DFT results

* ordered SnS0.5Te0.5(010) [Cm, #8], 4.3 Å slab: DFT (r2SCAN) CBM depth below vacuum 3.60 eV
* ordered Ge0.5Si2.5N4 [Pm, #6], point defect S_N (site 6 of 8), 1 of 16 replaced: DFT (PBE) calculated largest gap near EF 2.455 eV, calculated HOMO-LUMO energy gap ΔEHL 0.000 eV
* In6P2SbAs3 [Pm]: HSE06+D4 calculated bandgap energy 0.28 eV
* t-HfO2(100), 5.3 Å slab: revPBE (remark: doubtful: it includes the strain energy of another functional's geometry) specific surface energy 1.47 J m-2